DFT results

At the DFT (PBEsol) level, wurtzite GaN with Sr on 8.33% of the cation sites and Ti on 8.33% of the cation sites (stress-free, one quasi-random Ga40Sr4Ti4N48 cell) (remark: the same calculation in HSE06 missed its lab check) shows a calculated band gap Eg (counting any defect levels) of 1.46 eV.
At the r²SCAN on HSE06 geometries level, N at an interstitial site in baddeleyite (ZrO2) (charge +2, spin 1/2, about C1 symmetry, nucleus: Zr with 7 O at 2.02 to 2.26 Å and 1 N at 2.61 Å, 2.61 Å from the atom with the most spin) (remark: the isotropic part is numerically unsure by about 3 MHz; the isotropic part lacks core polarization; in a test radical the isotropic part was over 25% off the all-electron value) shows an isotropic hyperfine parameter a for zirconium-91 of -8.05 MHz.
According to harmonic transition-state theory on rev-vdW-DF2, the reaction Si2H6* → 2 SiH3* on Mo/Si-terminated tetragonal MoSi2(110) (remark: this method missed its lab check on barriers; it probably has a faster way to split) has a lg(k_rev/s⁻¹) at 300 °C, site-normalised, unit coverages of 9.2 and a log10 γ at 300 °C, γ = reaction probability per gas-surface collision of 0.0.
According to ωB97X-D3(BJ), the exit-channel complex of the gas-phase ZrCl4 + Al(CH3)3 → Zr(CH3)Cl3 + Al(CH3)2Cl ligand exchange (singlet) has a r_Al–Cl (bond formed during the reaction) of 2.29 Å and a Mayer bond order of the new Al–Cl bond made by the reaction of 0.60.
At the ωB97X-D3(BJ) level, gaseous SiMe3(O2CH)⁺ (doublet, cation of: (formato)trimethylsilane) shows a smallest C–Si–O valence angle of 81 degrees, a maximum C–Si–O valence angle of 152 degrees and a θ(O–Si–O) of 71 degrees.
According to r2SCAN meta-GGA, tetragonal (P42/nmc) Hf0.25Zr0.75O2 with Y on 12.5% of the cation sites and compensating vacancies on 3.12% of the O sites (stress-free, one quasi-random Zr21Hf7Y4O62 cell) (remark: not checked against measurements; the tetragonal cell is distorted, and is tetragonal only on average) has a minimum pseudocubic lattice parameter of 5.134 Å, an intermediate edge length of the pseudocubic cell of 5.136 Å and a maximum pseudocubic lattice parameter of 5.167 Å.
According to rev-vdW-DF2, AlCl2I adsorbed on Al/Co-terminated CoAl(110) (remark: a pose with a barely broken bond is lower; some starts fell apart, so it may be short-lived) has a nearest-neighbour Al_ads–Co_surf distance of 2.31 Å, a nearest-neighbor distance from adsorbate Al to surface Al of 2.98 Å, a nearest-neighbour Cl_ads–Al_surf distance of 2.75 Å, a nearest-neighbour I_ads–Co_surf distance of 2.62 Å, a longest aluminum-chlorine bond length in the adsorbate of 2.21 Å and an adsorbate Al–I bond length of 2.84 Å.
According to RPBE//r²SCAN+rVV10, the reaction Zr* + CO(g) → Zr(CO)* at a top Zr atom (originally bonded to 6 F) on beta-ZrF4 (100) (1.54 nm² cell) (remark: not checked against measurements) has an energy of reaction for ligand uptake of 0.14 eV.
According to r²SCAN+rVV10, the reaction N-H* + Hf(OtBu)4 → N-Hf(OtBu)3* + tBuOH (first ligand exchange) on β-Si3N4(0001), surface coverage 6.0 NH2 nm⁻² and 6.0 NH nm⁻² (1.50 nm² cell) has a zero-point energy correction to the activation energy from the adsorbed state of -0.13 eV, a ZPE contribution to the saddle-point energy relative to the separated reactants of -0.13 eV, a zero-point correction to E_ads before reaction of 0.00 eV and a change in zero-point energy from the separated reactants to the separated products of -0.01 eV.
According to r²SCAN-D4//ωB97X-D3(BJ), gaseous SnCl2(NEt2) (name: dichloro(diethylamido)tin) (remark: not checked against measurements) has a vertical ionisation energy (VIE) of 8.46 eV, an IP_ad (cation is a complex of weakly interacting fragments) of 6.26 eV, a VEA of 2.29 eV, an electron affinity (adiabatic) of 2.85 eV and a first VDE of the corresponding monoanion of 3.40 eV.
At the optB88-vdW//rev-vdW-DF2 level, the step in which adsorbed TaI5 and adsorbed AlI2 react to give adsorbed TaI4 and adsorbed AlI3 on Al-terminated Al3Ta(110) (remark: the same calculation in rev-vdW-DF2 missed its lab check; the top lies below the separated reactants or products) shows a reaction barrier referenced to the separately adsorbed reactants of -0.10 eV.
At the PBEsol on rescaled r²SCAN geometries level, a freestanding 1.18 nm (111) film of intermetallic Al3Sc [#221] (5 atomic layers, with 3.5 H atoms/nm² adsorbed in an ordered layer on the top face) shows an electronic density of states D(EF) per atom of the conducting material of 0.393 states/(eV atom).